DFT results

* Ti$_{2}$AlO (#194), neutral oxygen vacancy (V$_{O}$), 32-atom simulation cell, with respect to the elemental phases: GGA-PBEsol formation enthalpy 5.28 eV
* SrAgIn$_{2}$Sn (#107), neutral antisite tin on the indium sublattice (Sn$_{In}$), 25-atom simulation cell, with respect to the elemental phases: r²SCAN formation enthalpy 0.39 eV
* InGa$_{5}$Te$_{3}$Se$_{3}$, neutral selenium vacancy (V$_{Se}$) (site 1 of 3) in a sheet, 36-atom simulation cell, with respect to the elemental phases: r²SCAN formation enthalpy 2.87 eV
* LaScGa$_{2}$ (#123), neutral scandium vacancy (V$_{Sc}$), 32-atom simulation cell, with respect to the elemental phases: HSE (remark: doubtful: it includes the strain energy of another functional's geometry) formation enthalpy 1.90 eV